Calculated properties

Formula, System, Method, Remark, Result
"a 3-atom Mo cluster on Si(100)-(2×1), with one F on each dimer atom", "lowest form found, including any reaction with the surface", r2SCAN+rVV10, "an atom lies within the surface; it reacts with the surface, and a lower structure may well be missing", shortest Mo-Mo distance within the cluster 2.32 Å; shortest distance to a surface F atom 1.85 Å; net Bader charge on the cluster 1.88 e; net Hirshfeld spin moment on the cluster 0.0 μB; adhesion energy against the free cluster frozen in this shape (positive if bound) 7.78 eV
Mo_4 on clean RuAl(110), most stable structure that is 3D or stands on the surface, PBEsol, -, shortest Mo-Mo distance within the cluster 2.28 Å; shortest distance to a surface Ru atom 2.41 Å; net Bader charge on the cluster 0.07 e; net Hirshfeld spin moment on the cluster 0.0 μB; adhesion energy against the free cluster frozen in this shape (positive if bound) 12.12 eV
a 3-atom Mo cluster on α-cristobalite SiO2(101) with 4.9 Si-CH3 per nm², lowest heaped or upright form, r2SCAN+rVV10, -, shortest Mo-Mo distance within the cluster 2.15 Å; shortest distance to a surface H atom 2.34 Å; net Bader charge on the cluster 0.22 e; net Hirshfeld spin moment on the cluster 1.7 μB; adhesion energy against the free cluster frozen in this shape (positive if bound) 1.03 eV
"a 4-atom Mo cluster on TiN(111), with a full layer of O in the places of the next N, and H on one O in three", lowest flat-lying form, r2SCAN+rVV10, an idealized termination, shortest Mo-Mo distance within the cluster 2.26 Å; shortest distance to a surface O atom 2.06 Å; net Bader charge on the cluster 1.51 e; net Hirshfeld spin moment on the cluster 1.8 μB; adhesion energy against the free cluster frozen in this shape (positive if bound) 3.58 eV
Mo_3 on clean RuO2(110), lowest-energy flat-lying configuration, PBEsol, the slab's magnetism may be an artefact, shortest Mo-Mo distance within the cluster 2.52 Å; shortest distance to a surface O atom 1.81 Å; net Bader charge on the cluster 3.63 e; net Hirshfeld spin moment on the cluster 0.6 μB; adhesion energy against the free cluster frozen in this shape (positive if bound) 15.00 eV
5-atom molybdenum cluster adsorbed on θ-TaN(0001) whose next N sites are all filled by NH, most stable structure that is 3D or stands on the surface, PBEsol, an idealized termination, shortest Mo-Mo distance within the cluster 2.19 Å; shortest distance to a surface N atom 2.02 Å; net Bader charge on the cluster 1.70 e; net Hirshfeld spin moment on the cluster 0.0 μB; adhesion energy against the free cluster frozen in this shape (positive if bound) 6.33 eV
Mo5 cluster on Ru(0001), most stable structure that is 3D or stands on the surface, r2SCAN+rVV10, -, shortest Mo-Mo distance within the cluster 2.40 Å; shortest distance to a surface Ru atom 2.44 Å; net Bader charge on the cluster 1.51 e; net Hirshfeld spin moment on the cluster 0.0 μB; adhesion energy against the free cluster frozen in this shape (positive if bound) 16.07 eV
a 5-atom Mo cluster on Cu(111), lowest flat-lying form, r2SCAN+rVV10, -, shortest Mo-Mo distance within the cluster 2.12 Å; shortest distance to a surface Cu atom 2.55 Å; net Bader charge on the cluster 1.03 e; net Hirshfeld spin moment on the cluster 0.6 μB; adhesion energy against the free cluster frozen in this shape (positive if bound) 10.60 eV
"Mo_2/β-Si3N4(10-10) with surface NH2 and NH densities of 4.5 and 4.5 nm⁻², respectively", most stable structure that is 3D or stands on the surface, r2SCAN+rVV10, may include a change of the surface itself, shortest Mo-Mo distance within the cluster 2.00 Å; shortest distance to a surface N atom 2.44 Å; net Bader charge on the cluster 0.07 e; net Hirshfeld spin moment on the cluster 0.2 μB; adhesion energy against the free cluster frozen in this shape (positive if bound) 1.73 eV
Mo2 cluster on Al(111), lowest-energy flat-lying configuration, r2SCAN+rVV10, -, shortest Mo-Mo distance within the cluster 2.17 Å; shortest distance to a surface Al atom 2.50 Å; net Hirshfeld spin moment on the cluster 0.2 μB; adhesion energy against the free cluster frozen in this shape (positive if bound) 4.53 eV